Calculated properties

Formula, Symmetry, Case, Functional, Remark, Result, observed
Cs2PdH4, P42/mnm, "neutral H interstitial, 28-atom cell, from the pure elements", hybrid DFT (HSE06), -, formation energy 0.97 eV, -
FePtTa4, P4/mcc, "neutral V_Fe, 24-atom cell", rev-vdW-DF2, -, mean density of states in a window of roughly ±0.4 eV centred on EF 0.990 states/eV per atom, -
Ta3Mo, C2/m, "(100) surface, 13.8 Å film", DFT (r2SCAN), -, surface energy 2.75 J/m², -
TeS, C2, -, vdW-DF3-opt1, doubtful: it relaxed to a cell whose proportions differ from the given one's by over 8%, K0 28 GPa, -
Al5As4GaSb2, P2, "neutral Ga_As (site 1 of 3), 24-atom cell", PBEsol+D3, -, calculated occupied-unoccupied gap 0.000 eV, -
AlB2-type MgB2, P6/mmm, "Cu substituting for Mg, 6.25% Cu", SCAN+rVV10, -, mean density of states in a window of roughly ±0.4 eV centred on EF 0.218 states/eV per atom, -
Ge3I2S2, C2/m, "sheet, 2 layers", rVV10, -, ionization potential 5.46 eV, -
PS2SeZn, -, sheet, HISS, -, electron affinity (EA) 3.31 eV, -
AlAsGa6P6, R3m, "In_Ga (site 3 of 6), 1 in 18", DFT (r2SCAN), -, calculated maximum bandgap in the neighbourhood of the Fermi energy 1.576 eV; calculated occupied-unoccupied gap 1.576 eV, -
C2SeSnV4, P-6m2, "P_C, 1 in 8", HSE12, -, mean density of states in a window of roughly ±0.4 eV centred on EF 0.288 states/eV per atom, -
Co2Ge3O8, C2/m, -, r2SCAN+rVV10, -, magnetic moment 0.46 Bohr magnetons per atom, -
Cu3GaSr4, Pmm2, "Sn_Cu (site 2 of 3), 1 in 12", hybrid DFT (HSE06), doubtful: it includes the strain energy of another functional's geometry, ΔE_sub -1.45 eV, -
GePdZr, Pnma, "Al_Ge, 1 in 8", OFR2, -, calculated occupied-unoccupied gap 0.000 eV, -
K2Li2O4Pb, C2/m, "neutral Li_i, 27-atom cell", hybrid DFT (HSE06), -, calculated occupied-unoccupied gap 0.000 eV, -
ordered Sn0.25Si1.25Ge0.5C, Pmm2, -, hybrid DFT (HSE06), -, mean density of states in a window of roughly ±0.4 eV centred on EF 0.079 states/eV per atom, -
ordered In0.5Al0.5P0.5As0.5, Pmn21, "(100) slab, 6.1 Å film", DFT (r2SCAN), -, ionization potential 5.63 eV, -
GePd3Y4, Pmm2, "neutral V_Ge, 32-atom cell", DFT (PBEsol), -, mean density of states in a window of roughly ±0.4 eV centred on EF 0.707 states/eV per atom, -
MoN5Ta2W2, P-6m2, "neutral V_Mo, 40-atom cell", DFT (r2SCAN), -, average nearest-neighbor outward relaxation at the defect site 0.003 Å; maximum host-atom displacement 0.128 Å, -
Al4PdPt3Sr2, P-4m2, "neutral V_Sr, 30-atom cell", DFT (r2SCAN), -, average nearest-neighbor outward relaxation at the defect site -0.037 Å; maximum host-atom displacement 0.113 Å, -
AlCr, P4/nmm, "(100) slab, 11.9 Å film", hybrid DFT (HSE06), doubtful: it includes the strain energy of another functional's geometry, surface energy 2.69 J/m², -
ordered CdTe0.375Se0.5S0.125, Cm, -, Stillinger-Weber (force field), -, aggregate shear-wave velocity VS 2.158 km/s; elastic-constant Debye temperature TD 231.3 K, -
monoclinic Ge2In2O7, -, "Ag_In, 1 in 6", DFT (PBEsol), -, calculated maximum bandgap in the neighbourhood of the Fermi energy 0.983 eV; calculated occupied-unoccupied gap 0.573 eV, undoped Ge2In2O7 (C2/m): band gap = 4.43 eV
Si6TaV2, C222, "(001) slab, 6.4 Å film", DFT (r2SCAN), -, surface energy 2.29 J/m², -
AsNa2Tl, P21/m, "(010) slab, 4.5 Å film", r2SCAN+D4, -, surface energy 0.41 J/m², -